Computed values

beta-trisilicon tetranitride, substitutional Ir impurity at the Si site, charge -1, spin 1, about Cs symmetry, nucleus: Ir with 5 N at 1.94 to 2.51 Å, part of the defect and with the most spin by DD-PBE0 on HSE06 geometries (remark: transition-metal guests' couplings missed their lab check; the ground state is unsure; the orbital term is left out, and may be large; the isotropic part lacks core polarization) → anisotropic ¹⁹³Ir hyperfine constant b (A∥ = a + 2b) -22.5 MHz